[HSE06-D3(BJ)//r²SCAN+rVV10] tetragonal α-cristobalite SiO2(101), 2.4 OSiMe3 nm⁻² plus 2.4 OH nm⁻², reaction O-H* + InMe3 → O-InMe2* + CH4 (first ligand exchange), 1.63 nm² cell: calculated initial band gap E_g of the thin slab with its surface states = 6.71 eV, E_HOMO − E_vac of the slab before the reaction step = -7.53 eV, lowest unoccupied eigenvalue of the slab prior to the step (E_vac = 0) = -0.82 eV, calculated band gap of the thin slab at the transition state (surface states included) = 5.75 eV, calculated final-state band gap E_g of the thin slab (with surface states, without any gas-phase product) = 5.88 eV, E_HOMO − E_vac of the slab after the reaction step with any gaseous product removed = -6.78 eV
[HSE06-D3(BJ)//r²SCAN+rVV10] H-terminated Si(111) (one H per surface Si atom), reaction Si-H* + Ta(NMe2)5 → Si-Ta(NMe2)4* + HNMe2 (ligand exchange on a hydrogen-ended surface), 1.15 nm² cell (remark: its k-points omit Γ, so the gap may be too wide): calculated initial band gap E_g of the thin slab with its surface states = 1.85 eV, E_HOMO − E_vac of the slab before the reaction step = -5.28 eV, lowest unoccupied eigenvalue of the slab prior to the step (E_vac = 0) = -3.43 eV, calculated final-state band gap E_g of the thin slab (with surface states, without any gas-phase product) = 1.83 eV, E_HOMO − E_vac of the slab after the reaction step with any gaseous product removed = -3.66 eV, vacuum-aligned lowest empty level of the slab after reaction and purge of any gaseous product = -1.83 eV
[HSE06-D3(BJ)//r²SCAN+rVV10] NH2/NH-terminated β-Si3N4(0001) (6.0 NH2/nm², 6.0 NH/nm²), etch step (*N)SiF3 + Cl2(g) → *NCl + SiClF3(g) (Cl2 breaking the last Si-N back bond; once the site has reacted with 2 HF; the site also has a dative bond), 1.50 nm² cell (remark: the reference surface relaxed to a lower form): calculated energy gap E_g of the thin slab with its surface states prior to the reaction = 4.61 eV, E_HOMO − E_vac of the slab before reaction = -5.58 eV, vacuum-referenced lowest unoccupied eigenvalue of the slab prior to the step = -0.98 eV